Computed values

gas-phase ligand exchange WH2Cp2 + Al(C2H5)3 → WH(C2H5)Cp2 + AlH(C2H5)2 / ωB97X-D3(BJ) / W-C distance (new bond, first product) 2.24 Å / first-product Mayer bond order for the newly created W–C bond 0.96 / first product's Hirshfeld charge on tungsten 0.26 e / r(Al–H) for the bond formed in the second product 1.60 Å / Mayer bond order between the newly bonded Al and H atoms in the second product 0.95 / net charge on Al in the second product from Hirshfeld population analysis 0.54 e